DFT results

Q: What does MACE-MPA-0 (machine-learned potential) give for Sr2AlNbO6 (Fm-3m, #225) (+2% (001) biaxial strain, out-of-plane dimension fixed)?
A: The strain energy per atom is 10.75 meV atom⁻¹ and the half-trace of the in-plane stress tensor (compression negative) is 6.655 GPa.

Task: estimate the BEEF-vdW result for Ca3MgO4 (Cmmm, #65) ([001] axis strained by +1.6%, remaining dimensions unchanged).
Answer: strain energy per atom 1.883 meV atom⁻¹ and uniaxial stress (tension positive) 3.122 GPa

Q: What does PET-OMat-S (machine-learned potential) give for Co4Zn (I4/m) (at 12 GPa)?
A: The softest optical mode frequency at q = 0 (negative if unstable) is 196.9 cm^-1.

Task: estimate the MACE-MPA-0 (machine-learned potential) result for Zr5Zn (P4/mmm, #123).
Answer: atomic volume 21.8 Å³ per atom

Q: What does GGA-PBEsol give for ZrPdGa (P-6m2, #187)?
A: The bulk elastic modulus is 142 GPa.

Q: What does GGA-PBEsol give for CsNaLiF3 (I4mm, #107) (remark: doubtful: the cell and its end members may not have kept one structure)?
A: The excess enthalpy over a mechanical mixture of Immm CsNa2F3 and Immm CsLi2F3 is 13.51 meV atom⁻¹.

Q: What does PET-OMat-S (machine-learned potential) give for TaAgCo4 (F-43m, #216)?
A: The polycrystalline longitudinal sound velocity is 4.919 km/s, the transverse acoustic velocity vT in polycrystalline form is 2.536 km/s and the θD from elastic constants is 362.4 K.

Task: estimate the TASK result for Au2GaAlO4 (P-6m2, #187).
Answer: hole effective mass mh* harmonically averaged over directions 0.567 m_0

Q: What does r2SCAN50 give for Sn2PtS4Se2 (C2/m, #12)?
A: The calculated smallest direct gap is 4.073 eV.

Q: What does HSE06 give for BaSi2 (P6/mmm, #191) (-2% biaxial strain parallel to (11-20))?
A: The calculated band gap is 0.00 eV.
Experiment gives unstrained BaSi2 (phase not stated) a band gap of 1.3 eV (approximate value).

Task: estimate the r²SCAN result for NaAl2S3I (Cm, #8).
Answer: formation energy per atom -1.29 eV atom⁻¹

Q: What does r2SCAN+SOC give for WMoGe2Si2 (Amm2, #38)?
A: The formation energy per atom is -0.15 eV atom⁻¹.

Q: What does HSE06 give for CaMgAgEu (F-43m, #216) (remark: not the ground state)?
A: The formation energy per atom is -0.12 eV atom⁻¹.

Task: estimate the HSE06+D3 result for TeAsBr (P6_3mc, #186).
Answer: atomic volume 28.5 Å³ per atom

Q: What does r²SCAN give for KNaPH (P3m1, #156)?
A: The unit-cell parameter a is 4.961 angstrom, the c-axis lattice parameter is 4.314 angstrom, the density is 1.699 g/cm³ and the average nearest-neighbor distance ⟨dNN⟩ is 2.175 angstrom.

Q: What does r²SCAN give for SrAsH (R3m, #160)?
A: The formation energy per atom is -0.88 eV atom⁻¹.